Simulation summary

Q: What does r2SCAN+rVV10 give for H2O adsorbed on a full inhibitor layer of (dimethylamino)trimethylsilane (bound by SiMe3(NMe2) + H* → SiC3H9* + C2H7N; 2.8 per nm²) on OH-covered Cu2O(100) (5.6 bridging OH per nm²), a model for native Cu oxide (lateral cell area: 1.43 nm²) (remark: this method missed its lab check on layers' densities and losses)?
A: The molecular adsorption energy (negative if bound) is -0.31 eV.

Task: estimate the ωB97M-V without VV10//ωB97X-D3(BJ) result for gaseous BCl2I (name: dichloroiodoborane).
Answer: dipole moment 0.06 D

Task: estimate the LAK on r2SCAN geometries result for a Ga atom (bonded to 5 O; 3.01 Å from the defect) at an O vacancy holding one H (charge -1; as H on metal; the missing O was bonded to 1 In and 2 Ga; nearest metals Ga at 1.5 Å, Zn at 1.6 Å, Zn at 2.3 Å, Ga at 2.5 Å and Ga at 3.0 Å) in amorphous InGaZnO4 (remark: such values missed their lab check; a learned potential made the glass; metals trap two of the electrons, and in HSE06 such forms are almost never as stable as charge +1).
Answer: quadrupole coupling C_Q of ⁷¹Ga 14.0 MHz

Q: What does one-shot HSE06 on r2SCAN+rVV10 orbitals and geometries give for a free-standing (110) film of 8 cation layers cut from monoclinic (P21/c) ZrO2 (at -3% biaxial strain, bare) (remark: this method missed its lab check; the k-mesh can miss a band edge)?
A: The ionisation energy (from the bulk band edge, mean of both faces) is 7.05 eV.

Q: What does r2SCAN meta-GGA give for RhSi (Pnma)?
A: The mean Bader charge of Rh is -0.83 e and the mean Bader charge of Si is 0.83 e.

Q: What does ωB97M-V/SMD//B3LYP-D4 give for the second transition state in the aqueous cleavage of the Si-O bond of Si(OSiH3)2(NH2)-OSiH3 (a cluster model of silicon oxynitride) by HF with H3O⁺ (3 further explicit waters, etchant at 1 mol/L, its parts already together, associative path; at this point: Si-O forms)?
A: The Si-O Wiberg bond order (bond to the leaving group) is 0.57, the intrinsic atomic orbital charge on the central Si is 1.89 e, the intrinsic atomic orbital charge on the leaving O is -0.97 e and the Si-O Wiberg bond order (forming bond) is 0.06.

Q: What does r2SCAN + defect scattering theory give for an O interstitial in Al2Ti (Cmmm) (axes labelled so that a is shorter than b) (remark: not checked against measurements)?
A: The residual resistivity in the dilute limit (averaged over directions) is 18.4 μΩ cm per at.%, the residual resistivity in the dilute limit (along a) is 16.8 μΩ cm per at.%, the residual resistivity in the dilute limit (along b) is 18.4 μΩ cm per at.% and the residual resistivity in the dilute limit (along c) is 20.1 μΩ cm per at.%.

Task: estimate the transition-state theory on ωB97M(2)//PBE0-D3(BJ) result for the gas-phase reaction GeH3(OMe) → GeH2 + MeOH (remark: not checked against measurements).
Answer: log10 of the high-pressure rate constant in s⁻¹ (200 °C) -13.0, log10 of the high-pressure rate constant in s⁻¹ (300 °C) -8.4 and log10 of the high-pressure rate constant in s⁻¹ (400 °C) -5.1